Calculated properties

| formula | symmetry | case | functional | remark | result |
|---|---|---|---|---|---|
| HfCuPd$_3$Zn | #160 | - | LDA | - | density of states within about 0.2 eV of the Fermi level 0.509 states/eV per atom |
| HfTiPd$_4$Al$_2$ | #187 | - | BEEF-vdW | - | density of states within about 0.2 eV of the Fermi level 0.725 states/eV per atom |
| ScIrCo$_4$ | #216 | - | r2SCAN+rVV10 | - | density of states within about 0.2 eV of the Fermi level 0.786 states/eV per atom; spin polarisation near the Fermi level -61.81 %; largest spin moment on one atom 1.908 μB |
| BaInGa$_3$ | #119 | - | AM05 | - | density of states within about 0.2 eV of the Fermi level 0.242 states/eV per atom |
| Ta3Ge4Si2 | C222 | - | SCAN | - | density of states within about 0.2 eV of the Fermi level 0.335 states/eV per atom |
| Y$_2$AuIn | #123 | - | BEEF-vdW | - | density of states within about 0.2 eV of the Fermi level 0.670 states/eV per atom |
| TaNb$_3$C$_2$N$_2$ | #156 | - | HSE12+SOC | - | density of states within about 0.2 eV of the Fermi level 0.361 states/eV per atom |
| Ba$_2$Au$_3$Si | #25 | - | HSE06 | - | density of states within about 0.2 eV of the Fermi level 0.436 states/eV per atom |
| Ti4AuInC2 | P-6m2 | - | AM05 | doubtful: the average over energy may be far from the value at the Fermi level itself, and can even change the other way | density of states within about 0.2 eV of the Fermi level 0.678 states/eV per atom |
| AgCuHgPbTe$_4$ | #82 | - | HSEsol | - | density of states within about 0.2 eV of the Fermi level 0.078 states/eV per atom |
| Ta$_4$Pt | #69 | - | LDA | - | density of states within about 0.2 eV of the Fermi level 1.067 states/eV per atom |
| Ca$_2$PSb$_2$ | #71 | - | PBEsol | - | density of states within about 0.2 eV of the Fermi level 0.269 states/eV per atom |
| RhB | #194 | - | r2SCAN+SOC | - | density of states within about 0.2 eV of the Fermi level 0.122 states/eV per atom |
| InGaBSb$_3$ | #44 | - | optB88-vdW | - | density of states within about 0.2 eV of the Fermi level 0.070 states/eV per atom |
| Sc$_2$CoAg | #123 | at 1.5 GPa | PBEsol | - | density of states within about 0.2 eV of the Fermi level 0.721 states/eV per atom; mean Fermi velocity 3.918 10⁵ m/s; spin polarisation near the Fermi level 1.07 %; largest spin moment on one atom 0.498 μB |
| Ga$_5$N$_3$As$_2$ | #160 | on the lattice of Ga5N3P2 | r2SCAN+SOC | - | density of states within about 0.2 eV of the Fermi level 0.046 states/eV per atom |
| Zr$_3$S$_4$Te$_2$ | #164 | -1% biaxial strain in the (0001) plane | rVV10 | - | density of states within about 0.2 eV of the Fermi level 0.285 states/eV per atom; energy relative to the unstrained cell 2.062 meV/atom; mean in-plane stress, positive in tension -1.102 GPa |
| MnPtNi$_2$ | #123 | - | LDA | - | density of states within about 0.2 eV of the Fermi level 1.264 states/eV per atom; mean Fermi velocity 2.377 10⁵ m/s; spin polarisation near the Fermi level 29.98 %; largest spin moment on one atom 2.969 μB |
| Ti$_6$InSn | #200 | - | r2SCAN+rVV10 | - | density of states within about 0.2 eV of the Fermi level 1.442 states/eV per atom |
| WMoPt2 | Pmmm | on the lattice of WMoRh2 | LAK | - | density of states within about 0.2 eV of the Fermi level 0.878 states/eV per atom |
| WMoRuPt | #47 | on the lattice of NbMoRuPt | OFR2 | - | density of states within about 0.2 eV of the Fermi level 0.571 states/eV per atom; mean Fermi velocity 5.701 10⁵ m/s |
| V4Ni | C2/m | +1.5% biaxial strain in the (001) plane | HSE06 | - | density of states within about 0.2 eV of the Fermi level 0.627 states/eV per atom; energy relative to the unstrained cell 5.196 meV/atom; mean in-plane stress, positive in tension 4.806 GPa |
| ZnSiAs$_2$ | #160 | - | HSE12 | - | density of states within about 0.2 eV of the Fermi level 0.023 states/eV per atom |
| Cu$_7$Al | #225 | - | PBEsol+SOC | - | density of states within about 0.2 eV of the Fermi level 0.264 states/eV per atom |